Calculated properties

Ba₂TaO₃N (space group I4mm) was studied in r2SCAN+rVV10, where its density equals 7.59 g/cm³ and its cohesive energy equals 6.47 eV/atom.

Within r2SCAN, Li₂Al₃O₄N (space group R3̄m) is found to have a volume of 8 Å³/atom.

cubic Cs₃AlF₆ was studied in r2SCAN, where its density equals 4.51 g/cm³ and its cohesive energy equals 4.50 eV/atom.

Within HSE06, Na₃In(PO₄)₂ (space group P2₁/c) is found to have a computed band gap of 5.5 eV.